DFT results

SbB₃P₂As₂ (P3m1, #156) by HSE => energy of formation -0.1 eV/atom
ScTi (P3̄m1, #164), superlattice, 2/2 stacking by HSE (remark: doubtful: it includes the strain energy of another functional's geometry) => energy of formation 0.1 eV/atom
Ba₂Bi₂O₂Te₃ (C2/m, #12) by GGA-PBEsol => energy of formation -1.4 eV/atom
Sr3SiO5 (I4/mcm) by SevenNet-0+D3(BJ) (machine-learned potential) => energy of formation -3.1 eV/atom